DFT results

crystal & space group & system & method & remark & log10 of the vacancies per host atom needed to trap half of the O (100 °C) & log10 of the vacancies per host atom needed to trap half of the O (400 °C) & log10 of the vacancies per host atom needed to trap half of the O (800 °C) \\
\hline
hafnium mononitride & No. 225 & V_N–O complex & RPBE on rescaled r²SCAN geometries & not checked against measurements & -44.9 & -25.2 & -16.2 \\
rhodium aluminide & No. 221 & V_Al–O complex & r²SCAN+rVV10 on rescaled r²SCAN geometries & not checked against measurements & -5.1 & -3.4 & -2.6 \\
niobium trialuminide & No. 139 & V_Nb–O complex & r²SCAN+rVV10 on rescaled r²SCAN geometries & not checked against measurements & -27.2 & -15.4 & -9.8 \\
hafnium & No. 194 & O bound to a monovacancy & r²SCAN+rVV10 on rescaled r²SCAN geometries & not checked against measurements; a site further from the vacancy may bind it more & -1.6 & -1.3 & -1.1 \\
ruthenium monosilicide & No. 221 & V_Ru–O complex & RPBE on rescaled r²SCAN geometries & not checked against measurements & -33.2 & -18.6 & -11.9 \\
Pd2Si & P-62m & O trapped at a vacancy of Si, the lowest of the inequivalent Si sites & DFT (r2SCAN) & not checked against measurements & -8.7 & -5.0 & -3.2 \\
iridium monosilicide & No. 62 & V_Ir–O complex & PBEsol on rescaled r²SCAN geometries & not checked against measurements & -31.0 & -17.2 & -10.8 \\
platinum & No. 225 & O bound to a monovacancy & RPBE on rescaled r²SCAN geometries & not checked against measurements; run without spin, though r2SCAN would give the crystal moments & -13.9 & -8.0 & -5.3 \\
RuAl & Pm-3m & O trapped at a vacancy of Ru & RPBE on rescaled r²SCAN geometries & not checked against measurements & -14.2 & -8.3 & -5.6 \\
Co & Fm-3m & O trapped at a vacancy, ferromagnetic & PBEsol on rescaled RPBE geometries & not checked against measurements & -15.0 & -8.7 & -5.8 \\
ruthenium metal & No. 194 & O bound to a monovacancy & PBEsol on rescaled r²SCAN geometries & not checked against measurements & -37.7 & -21.1 & -13.4 \\
gold & No. 225 & O bound to a monovacancy & RPBE on rescaled r²SCAN geometries & not checked against measurements & -5.6 & -3.5 & -2.5 \\
copper dialuminide & No. 140 & V_Cu–O complex & r²SCAN+rVV10 on rescaled r²SCAN geometries & not checked against measurements & -2.8 & -2.0 & -1.7 \\
Ni3Si & Pm-3m & O trapped at a vacancy of Ni & r²SCAN+rVV10 on rescaled r²SCAN geometries & not checked against measurements & -21.6 & -12.4 & -8.2 \\
intermetallic ScAl & No. 221 & V_Al–O complex & PBEsol on rescaled r²SCAN geometries & not checked against measurements & -8.3 & -4.8 & -3.2 \\
platinum dialuminide & No. 225 & V_Pt–O complex & r²SCAN+rVV10 on rescaled r²SCAN geometries & not checked against measurements; a lower, broken-up form of the interstitial isn't counted & -33.6 & -18.9 & -12.1 \\
W & Im-3m & O trapped at a vacancy & r²SCAN+rVV10 on rescaled r²SCAN geometries & not checked against measurements & -46.8 & -26.2 & -16.6 \\
Ag & Fm-3m & O trapped at a vacancy & RPBE on rescaled r²SCAN geometries & not checked against measurements & -5.5 & -3.6 & -2.8 \\
palladium & No. 225 & O bound to a monovacancy & PBEsol on rescaled r²SCAN geometries & not checked against measurements; run without spin, though r2SCAN would give the crystal moments & -15.3 & -8.9 & -5.9 \\
titanium monosilicide & No. 62 & V_Ti–O complex & DFT (r2SCAN) & not checked against measurements & -14.2 & -8.1 & -5.3 \\
tantalum mononitride & No. 187 & V_Ta–O complex & DFT (r2SCAN) & not checked against measurements & -15.8 & -9.1 & -6.1 \\
ditantalum nitride & No. 162 & V_Ta–O complex & RPBE on rescaled r²SCAN geometries & not checked against measurements & -21.3 & -12.1 & -7.8 \\